Calculated properties

Within PBEsol on HSE06 geometries, a Li–La defect pair (Li_i–La_Hf) in m-HfO2 (charge +1, spin 1/2, about C1 symmetry, nucleus: Hf with 7 O at 2.01 to 2.21 Å, 2.21 Å from the atom with the most spin) (remark: the isotropic part lacks core polarization) is found to have an isotropic component of the ¹⁷⁷Hf hyperfine tensor of -8.76 MHz and an axial part (A∥ − A_iso)/2 of the ¹⁷⁷Hf hyperfine tensor of -0.27 MHz.